Simulation summary

With r2SCAN, we obtain for the (11-20) surface of CaMo6S8 in R-3 an Ead of H using r²SCAN of 0.10 eV, a r2SCAN Ead(CH3) of 1.07 eV and a r²SCAN adsorption energy difference ΔE_H − ΔE_CH3 of -0.97 eV.
With r2SCAN, we obtain for the Sc2Mg4Co (001) surface in I4/mmm (slab: large) an Ead of H using r²SCAN of -0.01 eV, a r2SCAN Ead(CH3) of 0.69 eV and a r²SCAN adsorption energy difference ΔE_H − ΔE_CH3 of -0.70 eV.
With r2SCAN, we obtain for the Mn2CoAl (110) surface in F-43m an Ead of H using r²SCAN of -0.72 eV, an Ead of S using r²SCAN of -2.57 eV and an E_ads(H) − E_ads(S) (r2SCAN) of 1.84 eV.
With r2SCAN, we obtain for the Cu (111) surface an Ead of H using r²SCAN of -0.298 eV.
With r2SCAN, we obtain for the Li4Ag7Cd (001) surface in P-1 an Ead of H using r²SCAN of -0.29 eV, an Ead of S using r²SCAN of -1.77 eV and an E_ads(H) − E_ads(S) (r2SCAN) of 1.48 eV.
Calculations on the Ta6Cr3Co3C2 (101) surface in Imm2 with r2SCAN yield an Ead of H using r²SCAN of -1.125 eV.
Calculations on the Fe4Al3 (001) surface in I4/mmm with r2SCAN yield an Ead of H using r²SCAN of -0.06 eV, a r2SCAN Ead(CH3) of 0.32 eV and a r²SCAN adsorption energy difference ΔE_H − ΔE_CH3 of -0.39 eV.
Calculations on NiRh3Zn4 in P4/mmm with r2SCAN yield an Ead of H using r²SCAN of -0.76 eV, a r2SCAN Ead(CO) of -2.201 eV and a r²SCAN adsorption energy difference ΔE_H − ΔE_CO of 1.44 eV.